Q: What does HSE06+D3 give for a two-dimensional structure of tetragonal SiSe2 [P-4m2, #115] (1 ML)?
A: The calculated direct gap E_g,dir is 2.546 eV and the harmonic average of the effective mass of holes over crystal directions is 0.504 m₀.

Task: estimate the GLLB-SC result for the baddeleyite-type ScOF(010) surface (7.7 Å thick).
Answer: calculated direct gap E_g,dir 7.033 eV